Computed values

- the reaction Ru(acac)* + O* → Ru* + CH3C(O)2CHC(CH3)O* on Ru(10-11), acac: acetylacetonate: harmonic transition-state theory on rev-vdW-DF2 (remark: this method missed its lab check on barriers; close to its periodic image, so may depend on the cell's size; the saddle is only one stage's, and another may be higher; the barrier may be too low, as DFT didn't follow the whole path; DFT didn't follow the whole path; the saddle is mainly another motion than the bond's breaking) log₁₀(k1/s⁻¹), forward step, per site with θ = 1 for each adsorbed reactant, T = 200 °C -9.1, log₁₀(k1/s⁻¹), forward step, per site with θ = 1 for each adsorbed reactant, T = 300 °C -5.3, log₁₀(k1/s⁻¹), forward step, per site with θ = 1 for each adsorbed reactant, T = 400 °C -2.7
- alpha-quartz SiO2 (P3221), Ge on Si's site next to P on Si's site, charge +1: DFT (r2SCAN) (remark: such values missed their lab check) ΔEB(O 1s) w.r.t. perfect bulk (initial-state approx., 1 atom, 2.9 Å from defect center) 1.20 eV, ΔEB(Si 2p) w.r.t. perfect bulk (initial-state approx., 1 atom, 3.4 Å from defect center) 1.31 eV, ΔEB(Si 2p) w.r.t. perfect bulk (initial-state approx., 1 atom, 3.5 Å from defect center) 0.71 eV, initial-state Si 2p core-level binding-energy shift relative to the perfect crystal (single atom 3.8 Å from the defect center, lower value of the 2 inequivalent sites at that distance) 0.69 eV, initial-state Si 2p core-level shift (CLS, binding-energy scale) from pristine bulk for one atom in the shell 3.8 Å from the defect center, higher in value of the shell's 2 site classes 1.29 eV, ΔEB(Si 2p) w.r.t. perfect bulk (initial-state approx., 1 atom, 4.1 Å from defect center) 1.27 eV
- splitting of chemisorbed MoOBr into adsorbed MoBr and an oxygen adatom on Si-terminated Mo3Si(110): optB88-vdW//rev-vdW-DF2 (remark: this method puts whole depositions too far uphill) reaction energy at infinite separation of the adsorbed species 0.31 eV
- isolated system of one neutral silicon atom and one neutral gallium atom, lowest state found, referenced to the free atoms: scalar-relativistic CCSD(T) (remark: not checked against measurements) potential energy of interaction with the atoms 2 Å apart -1.307 eV, potential energy of interaction with the atoms 2.2 Å apart -2.122 eV